Task: estimate the r2SCAN+rVV10 result for LaCu2In2 (space group No. 129).
Answer: net moment 0.00 μB/atom

Task: estimate the r2SCAN+rVV10 result for AgCuAl2S4 (space group I-42m).
Answer: net moment 0.00 μB/atom

Q: What does r2SCAN give for Ba6PtAu (space group No. 163)?
A: The net moment is 0.06 μB/atom.

Task: estimate the r2SCAN result for Mg2ZrO4 (space group P4122).
Answer: net moment 0.00 μB/atom

Task: estimate the r2SCAN result for Zr3Ga2 (space group P4/mbm).
Answer: net moment 0.00 μB/atom

Q: What does r2SCAN+rVV10 give for In5P3S3 (space group No. 25)?
A: The net moment is 0.00 μB/atom.

Task: estimate the r2SCAN result for ZrNi2Zn3 (space group No. 191).
Answer: net moment 0.00 μB/atom

Task: estimate the HSEsol result for ordered AgIn0.5Ga0.5Te2 (space group No. 82).
Answer: net moment 0.00 μB/atom

Task: estimate the r2SCAN result for SrBi2O6 (space group No. 162).
Answer: net moment 0.00 μB/atom

Q: What does HSEsol give for Ag2CdSiTe3S (space group No. 8)?
A: The net moment is 0.00 μB/atom.

Q: What does r2SCAN give for IrSi2 (space group No. 225)?
A: The net moment is 0.00 μB/atom.

Task: estimate the r2SCAN+rVV10 result for Ba4Se3Br (space group No. 139).
Answer: net moment 0.00 μB/atom